According to r2SCAN, Ti substituting for Ir in Cr3Ir (Pm-3n) (1 in 8) has a density of states within about 0.4 eV of the Fermi energy of 1.202 states/eV per atom.

According to PBEsol, BaGa2Ge2 (100) (I4/mmm, no. 139) (slab thickness = 8.9 Å) has a WF of 3.87 eV.

At the r2SCAN level, a substitutional tungsten impurity at the niobium site in Ta2NbCN2 (P3m1, no. 156) (1-in-4 replacement) shows a density of states within about 0.4 eV of the Fermi energy of 0.363 states/eV per atom.

According to AM05, CuGeAsS (R3m, no. 160) has a density of states within about 0.4 eV of the Fermi energy of 0.117 states/eV per atom.

At the HSE06 level, neutral oxygen at an interstitial site in MnAu2Al (P6_3/mmc, no. 194) (32-site supercell) shows a density of states within about 0.4 eV of the Fermi energy of 0.220 states/eV per atom, a spin polarization near the Fermi level of 7.98 % and a largest on-site spin moment of 4.561 Bohr magnetons.

At the PBEsol level, a substitutional lithium impurity at the palladium site (next to 6 Co and 6 Pd) in Fe2Co3Pd3 (P3m1, no. 156) (with 16.7% lithium) shows a density of states within about 0.4 eV of the Fermi energy of 1.074 states/eV per atom, a spin polarization near the Fermi level of -50.60 %, a total magnetic moment per cell of 22.05 Bohr magnetons and a largest on-site spin moment of 2.777 Bohr magnetons.

According to r2SCAN+SOC, HfNb5C4 (100) (C2/m, no. 12) (slab thickness = 19.9 Å) has a density of states within about 0.2 eV of the Fermi energy of 0.478 states/eV per atom.

According to vdW-DF-cx, a neutral Sn-on-Se antisite in Sc4SnC2Se (P-6m2) (32-atom cell) has a density of states within about 0.4 eV of the Fermi energy of 0.309 states/eV per atom.

At the HSE06 level, CoAsS (Pca21) shows a theoretical electronic band gap of 1.79 eV. In the lab, it shows a band gap of 0.6 eV (cobaltite, 298 K).

At the LDA level, Rh3S8 (R-3, no. 148) shows a density of states within about 0.4 eV of the Fermi energy of 0.346 states/eV per atom.

According to LDA, Ca2AgCu2 (C2/c, no. 15) (remark: doubtful: it includes the strain energy of another functional's geometry) has an E_f of -0.17 eV atom⁻¹.

According to PBEsol, KSrRhH6 (F-43m, no. 216) has a VRH Poisson's ratio of 0.262, a longitudinal sound velocity vl (polycrystalline) of 4.238 km s⁻¹, a transverse sound velocity vt of the polycrystalline aggregate of 2.405 km s⁻¹ and a θD from elastic constants of 343.0 K.